Calculated properties

EuPd2Bi2 (P4/nmm) by r²SCAN+rVV10 => DOS at EF with SOC 0.77 per eV per atom
Co3Pt (Pmmm) by DFT (r2SCAN) => DOS at EF with SOC 0.75 per eV per atom, cohesion energy calculated with SO coupling 4.81 eV atom⁻¹
HfTi3Sb2 (I4mm) by DFT (r2SCAN) => DOS at EF with SOC 0.67 per eV per atom
TaNiRh (P63/mmc) by DFT (r2SCAN) => DOS at EF with SOC 0.33 per eV per atom, cohesion energy calculated with SO coupling 6.22 eV atom⁻¹
Ni3IrTe8 (C2/m) by r²SCAN+rVV10 => DOS at EF with SOC 0.44 per eV per atom
Ni2PtCu2Zn2 (C2/m) by DFT (r2SCAN) => DOS at EF with SOC 0.58 per eV per atom, cohesion energy calculated with SO coupling 3.74 eV atom⁻¹
TiTaNb4 (C2/m) by DFT (r2SCAN) => DOS at EF with SOC 1.58 per eV per atom, cohesion energy calculated with SO coupling 6.24 eV atom⁻¹
Cs2NaYbI6 (Fm-3m) by r²SCAN+rVV10 => DOS at EF with SOC 0.65 per eV per atom
Ti3Mn2Ir (P4/mmm) by DFT (r2SCAN) => DOS at EF with SOC 0.45 per eV per atom, cohesion energy calculated with SO coupling 4.94 eV atom⁻¹
Na2MnScTe4 (P2/m) by r²SCAN+rVV10 => DOS at EF with SOC 0.30 per eV per atom
SrNiSn (C2/m) by DFT (r2SCAN) => DOS at EF with SOC 0.61 per eV per atom
Cu5Au3Zn3 (Cm) by DFT (r2SCAN) => DOS at EF with SOC 0.27 per eV per atom
La2Pt3Ga2 (Cmcm) by DFT (r2SCAN) => DOS at EF with SOC 0.43 per eV per atom
SrCaAu2Ge2 (P-3m1) by DFT (r2SCAN) => DOS at EF with SOC 0.37 per eV per atom
CrPaSb2O8 (Cmmm) by r²SCAN+U => DOS at EF with SOC 0.09 per eV per atom
GaCr4Te8 (F-43m) by r²SCAN+rVV10 => DOS at EF with SOC 0.31 per eV per atom